First-principles data

r2SCAN+rVV10 run on CH6Cl3HgN in P32 finished: mean Bader charge (N) = -1.12 e, mean Bader charge (H) = 0.28 e, mean Bader charge (Hg) = 0.90 e, mean Bader charge (C) = 0.26 e, mean Bader charge (Cl) = -0.57 e
r2SCAN meta-GGA run on hexagonal Y2MnRu3 in P63/mmc finished: volume = 18 Å³ per atom